DFT results

| formula | space group | case | expt. | method | remark | result |
|---|---|---|---|---|---|---|
| rhombohedral Al3Co4La | R-3m | - | - | HSE06 | - | lowest Γ-point phonon frequency excluding acoustic modes (imaginary reported as negative) 70.30 cm⁻¹ |
| tetragonal ordered Ga0.6Al0.4N | I-4m2 | external pressure of 4 GPa | - | PBEsol | without LO-TO splitting | highest phonon wavenumber at q = 0 (without LO–TO splitting) 794 cm⁻¹ |
| monoclinic InAg5F8 | C2/m | - | - | LDA | doubtful: it includes the strain energy of another functional's geometry | E_f -1.38 eV per atom |
| ZrTiNi6 | Cmmm | - | - | SOGGA | - | average volume per atom 11.9 Å^3/atom |
| monoclinic GaIn3Se2S2 | Cm | external pressure of 1.5 GPa | - | r2SCAN+D3(BJ) | - | average volume per atom 23.2 Å^3/atom |
| rhombohedral NiRh3Mg4 | R-3m | - | - | PBEsol | - | C33 231.4 GPa; C44 52.05 GPa; νH 0.286; isotropic aggregate VP 5.471 km s⁻¹; transverse wave speed cT in a polycrystalline solid 2.996 km s⁻¹; Debye temperature ΘD from the average sound velocity 408.9 K |
| hexagonal Ru3Mo | P63/mmc | - | - | r2SCAN | - | average volume per atom 14.0 Å^3/atom |
| tetragonal GaPtBa | P4/nmm | - | - | MACE-MPA-0 (machine-learned potential) | - | average volume per atom 28.9 Å^3/atom |
| tetragonal Al4GeSb2Te | I-42m | - | - | MS0 | - | average volume per atom 28.3 Å^3/atom |
| Zn5S2Se2Te | R3m | - | - | Stillinger-Weber (force field) | - | arithmetic mean of the Voigt and Reuss shear moduli 36.38 GPa; Hill Young's modulus EH 96.30 GPa; C11 153.4 GPa; C12 75.33 GPa; C13 58.59 GPa; C33 132.3 GPa |
| trigonal IrLiRb2Br6 | P-3m1 | - | - | LDA | - | E_f -1.44 eV per atom |
| orthorhombic CuMo | Pmmn | using the TaCu cell parameters | - | r2SCAN | - | DOS near EF (about ±0.2 eV) 0.752 states/eV per atom; mean Fermi speed 3.668 10⁵ m/s; ħω_p (directional average) 4.884 eV; direction-averaged ρλ 9.566 10⁻¹⁶ Ω m² |
| trigonal LuLiTe2 | P3m1 | - | - | HSE06 | - | calculated bandgap energy 2.09 eV |
| monoclinic CdLi2SiSe3Te | Cm | - | - | HSE06 | without LO-TO splitting | highest phonon wavenumber at q = 0 (without LO–TO splitting) 436 cm⁻¹ |
| orthorhombic PdCa3As4 | Immm | - | - | HSE06 | - | E_f -1.00 eV per atom |
| trigonal HgCd2Se3 | P3m1 | - | - | PBEsol | - | average volume per atom 28.4 Å^3/atom |
| C54 Al2Ru | - | external pressure of 4 GPa | - | PBEsol | - | bulk modulus 197 GPa |
| monoclinic SnSi2Ge3 | Cm | (001)-plane biaxial strain: +2% | - | r2SCAN | - | strain-induced change in total energy 8.647 meV per atom; mean in-plane stress (negative in compression) 2.854 GPa |
| monoclinic ordered In0.4Sc0.6N | C2/m | - | - | HSE06 | - | E_f -1.12 eV per atom |
| cubic Ni4PdSc | F-43m | - | - | SCAN+rVV10 | - | E_f -0.37 eV per atom |
| cubic MgGeF6 | Fm-3m | - | - | SOGGA | - | conduction-band effective mass 0.59 m_0 |
| LiNbF6 | C2/m | - | - | PET-MAD-S 1.6 (machine-learned potential) | without LO-TO splitting | highest phonon wavenumber at q = 0 (without LO–TO splitting) 680 cm⁻¹ |
| cubic PtCr3N | Pm-3m | - | - | TPSS | not the ground state; doubtful | E_f -0.27 eV per atom |
| rutile TiO2 | P42/mnm | - | smallest direct gap = 3.2 eV (rutile) | PBEsol | - | calculated lowest direct bandgap 1.831 eV |